Computed values

Within transition-state theory with Eckart tunneling on r2SCAN-D4//ωB97X-D3(BJ), the vapor-phase conversion of ZrF4 and SiH2Cl2 into ZrHF3 and SiHCl2F by exchange of ligands (remark: not checked against measurements) is found to have a log₁₀ of the rate coefficient in cm³ molecule⁻¹ s⁻¹ at 100 °C in the high-pressure limit of -24.2, a log₁₀ of the rate coefficient in cm³ molecule⁻¹ s⁻¹ at 200 °C in the high-pressure limit of -22.2, a log₁₀ of the rate coefficient in cm³ molecule⁻¹ s⁻¹ at 300 °C in the high-pressure limit of -20.9 and a log₁₀ of the rate coefficient in cm³ molecule⁻¹ s⁻¹ at 400 °C in the high-pressure limit of -20.0. Within r2SCAN+rVV10, the band of the torsion of OH bonded to Si (mixed with the wag of NH2 bonded to N and Ru; one mode per cell) at the reacting site after the step O-Ru(EtCp)* + N2H4 → O-Ru(NHNH2)* + EtCpH (earlier: Ru(EtCp)(dmpd) binds at O-H and loses dmpd as Hdmpd; dmpd = 2,4-dimethylpentadienyl) on hydroxylated α-cristobalite SiO2(101) (single silanols, 4.9 OH/nm²) (simulation cell of 1.6 nm²) (remark: not checked against measurements; the product may have lower forms) is found to have an IR band intensity per simulation cell (electric field along the surface normal) of 4.1 km/mol. A surface Hf atom (bonded to 6 O; 0.9 Å below the adsorbate-free surface's top heavy atom) beside reacted H2O2 (split into HO2 (on Hf) and H (on O)) on pristine (001) facet of m-HfO2 (coverage 0.95 × 10¹⁴ cm⁻²) was studied in HSE06 ΔSCF on r2SCAN+rVV10 geometries (remark: its lab check passed, but had no case like this; the surface is metastable, as it has a lower form; its calibration, in a metal, may not carry over; other products may be lower; less sure for a transition metal in a compound), where its BE(Hf 4f7/2) relative to E_vac of the surface prior to adsorption (single-line experimental calibration) equals 22.15 eV. The Sc–Sc complex (Sc_Zr–Sc_Zr) in m-zirconium dioxide (charge -1, spin 1/2, about C1 symmetry, nucleus: Sc with 7 O at 2.06 to 2.27 Å, part of the defect, 2.15 Å from the atom with the most spin) was studied in HSE06 (remark: this charge is never the stable one), where its atomic spin population (Voronoi partitioning) equals -0.010 electrons, its atomic s spin population ρ_s (PAW sphere) equals -0.001 electrons, its PAW-sphere p spin population of the atom equals -0.002 electrons and its d contribution to the site's PAW-sphere spin magnetisation equals -0.011 electrons. Cr on Al's site in wurtzite AlN [P63mc] (charge 0, spin 3/2, about Cs symmetry, nucleus: Al with 4 N at 1.89 to 1.90 Å, 3.11 Å from the atom with the most spin, mean of 2 alike) was studied in r2SCAN on HSE06 geometries (remark: the isotropic part lacks core polarization), where its isotropic ²⁷Al HFCC equals 6.86 MHz and its ²⁷Al anisotropic hyperfine constant b (A∥ = a + 2b) equals 0.75 MHz. Within PBEsol on rescaled RPBE geometries, the Cl–vacancy complex in Fe (iron) [Im-3m, No. 229] (ferromagnetic, Cl coordinated by 14 Fe, including the vacancy formation energy, referenced to HCl with H2 released) (remark: not checked against measurements) is found to have an E_sol (no ZPE) of 3.26 eV and a heat of solution with the ZPE correction calculated in RPBE of 3.22 eV. the vapor-phase conversion of TaH(CH3O)4 and SiH4 into TaH2(CH3O)3 and SiH3OCH3 by exchange of ligands was studied in transition-state theory with Eckart tunneling on PW6B95-D3(BJ)//ωB97X-D3(BJ) (remark: not checked against measurements), where its log₁₀ of the rate coefficient in cm³ molecule⁻¹ s⁻¹ at 100 °C in the high-pressure limit equals -18.6, its log₁₀ of the rate coefficient in cm³ molecule⁻¹ s⁻¹ at 200 °C in the high-pressure limit equals -17.6, its log₁₀ of the rate coefficient in cm³ molecule⁻¹ s⁻¹ at 300 °C in the high-pressure limit equals -17.0 and its log₁₀ of the rate coefficient in cm³ molecule⁻¹ s⁻¹ at 400 °C in the high-pressure limit equals -16.5. Within ωB97M-V//r2SCAN+rVV10, the etch step CHF3(g) → CHF2 (on 1 O) + F (on 1 Ga), with the surface's O-Ga parted (CHF3 breaking its C-F bond) on bare amorphous InGaZnO4 (1.16 nm² cell) (remark: not checked against measurements; a lower path may exist; one patch of a glass that a learned potential made) is found to have an E_a from the adsorbed state of 2.15 eV, a relative energy of the transition state, with the separated reactants as zero of 1.41 eV and a reverse activation energy of 3.38 eV. Within ωB97M-V/SMD//B3LYP-D4, the cleavage of the Ga–P bond by HCl in water for the GaCl2(H2O)-PH2 cluster model of GaP (3 more waters included explicitly, 1 mol dm⁻³ etchant with its components already associated, metal first takes up the new ligand) (remark: this method missed its lab check; the vibrations don't confirm a saddle; includes the metal's uptake of water; the metal may hold too few waters) is found to have a TS2 electronic energy referenced to the free reactants (Ga-Cl bond-forming step) of -40.2 kJ mol⁻¹. the pre-reactive complex for the protonolysis reaction RhF6 + HCOOH → Rh(HCOO)F5 + HF in the gas phase (spin-3/2 state) was studied in ωB97X-D3(BJ), where its ΔS(298 K, 1 bar) relative to separated reactants equals -124.9 J/(mol K), its Hirshfeld fragment charge (first reactant) equals -0.39 e and its spin density summed over the first reactant's atoms equals 2.07. Within r2SCAN+rVV10 on rev-vdW-DF2 geometries, an ordered monolayer of C6H6O (R-OH → RO* + ½ H2, R = phenyl) on pristine Ni(111) (Γ = 3.85 molecules nm⁻², 2/cell) (remark: this kind of calculation missed its lab check; such changes were mostly too negative; a ring has leant over, and binds through its carbons) is found to have a ΔΦ of -1.25 eV. Hf(MeCp)2(NH2) adsorbed on Hf/N-terminated HfN(100) was studied in optB88-vdW//rev-vdW-DF2 (remark: the same calculation in rev-vdW-DF2 missed its lab check), where its formation energy ΔE_f with respect to solid hafnium and gaseous CH4, NH3 and H2 equals 8.03 eV. Within HSE06+D3(BJ)//r2SCAN+rVV10, a 2-atom Mg cluster on Si(111), with one CH3 on each top Si atom (lowest form found, unreacted with the surface) (remark: the same calculation in r2SCAN+rVV10 missed its lab check) is found to have an E_b = [n E_adatom/slab − E_cluster/slab − (n − 1) E_slab]/n of 0.09 eV, a detachment energy of one atom to an isolated adatom of 0.18 eV and an E_bind per atom, free-atom reference (positive = stable) of 0.31 eV. Within RPBE + defect scattering theory, the vacancy–C complex (V_Zr–C_i) in ZrSi2 (zirconium disilicide) [Cmcm, No. 63] (remark: not checked against measurements) is found to have a Tr(Δρ_0)/(3c) (c → 0) of 78.9 μΩ cm per at.%. Within rev-vdW-DF2, the reaction Rh(hfac)(CO)2* + O* → Rh(CF3C(O)CC(CF3)O)(CO)2* + OH* on Rh(211) precovered with 5.6 O per nm² (1.78 nm² cell, hfac: hexafluoroacetylacetonate) (remark: this method missed its lab check on clean surfaces' barriers; the layer rearranges into a higher form than its reference, and a lower one may exist) is found to have an activation barrier from reactants adsorbed at infinite separation of 2.03 eV. An unsupported Ø 1.17 nm nanowire with [100] axial orientation, made of PtSi (platinum silicide) [Pnma, No. 62] (40-atom Pt20Si20 repeat unit) was studied in RPBE on rescaled r2SCAN geometries (remark: not checked against measurements; partly reconstructed from the ideal cut), where its formation energy per atom relative to the parent bulk crystal at 0 K equals 0.369 eV per atom and its excess energy per unit nominal surface area at 0 K equals 1.12 J m⁻².